Calculated properties

When Ga0.75Sc0.25N (wurtzite), B content 8.33% of cation sites (zero stress, one Ga32Sc12B4N48 SQS supercell, best unconstrained minimum-energy path found for switching 48 f.u.) is calculated with r2SCAN+rVV10 (remark: not checked against measurements), the switching barrier is 77.3 meV per formula unit.
We ran r2SCAN+rVV10 on one In atom on free-standing graphene with a divacancy whose 4 rim atoms are replaced by N (where it lands, in a periodic sheet of 70 atoms) and found that its work function (on the atom's side) is 4.16 eV.
We ran r2SCAN+rVV10//rev-vdW-DF2 on the reaction Ta(NH)* → Ta* + NH* on N-terminated ε-TaN(10-11) (remark: this method puts whole depositions too far uphill) and found that its reaction energy (each species adsorbed separately) is 0.59 eV.
When a regular Si-O bond near the interface of SiO2 on the polar faces of 4H-SiC (0.1 Å into the amorphous SiO2 from interface 1, the Si face, (0001), of 4H-SiC against SiO2, total charge 0, reaction: Si-O + H2 → Si-H + H-O) is calculated with RPBE (remark: one path at one site in one model; the reactants have a lower arrangement; not checked against measurements), the energy of the initial state relative to the neutral site alone and H2 in the gas is 1.66 eV.
When a He_i center in 4H-SiC (at the lowest point of the migration energy curve) is calculated with hybrid DFT (HSE06) (remark: a rival form or path lies close; not checked against measurements), the relaxation volume (charge 0) is 3.4 Å³.
We ran r2SCAN-D4//ωB97X-D3(BJ) on gaseous SnH(OMe)2 (name: hydridodimethoxotin) (remark: not checked against measurements) and found that its vertical ionization energy is 8.15 eV, its adiabatic ionization energy is 7.44 eV, its vertical electron affinity is 1.66 eV, its adiabatic electron affinity is 2.44 eV and its anion vertical detachment energy is 3.05 eV.
When the electron-induced dipolar dissociation of gaseous SiHI2 into H⁻ and SiI2⁺ is calculated with ωB97M-V//ωB97X-D3(BJ) (remark: not checked against measurements), the thermochemical threshold energy at 0 K is 10.00 eV.
We ran DD-RSH-CAM on a Mg_W center in 2H-WS2 and found that its zero phonon line (hole capture at charge -2) is 0.96 eV, its relaxation energy (hole capture at charge -2) is 0.04 eV, its emission peak if radiative (hole capture at charge -2) is 0.92 eV and its emission width at 300 K (hole capture at charge -2) is 0.11 eV.